LuAgAs2 (P4/nmm) | DFT (r2SCAN) | density 9.10 g/cm³ | energy above competing phases 85 meV/atom | cohesive energy 4.00 eV/atom | states at Fermi level 0.21 per eV per atom
ordered SmMg1.5Cd0.5 (R-3m) | DFT (r2SCAN) (remark: 4f moments left out) | magnetic moment 0.00 μB per atom
AcIn3 (P63/mmc) | DFT (r2SCAN) | bulk modulus 52 GPa
CsBa2Cr2F11 (I4/mmm) | DFT (r2SCAN) | density 4.35 g/cm³ | cohesive energy 4.92 eV/atom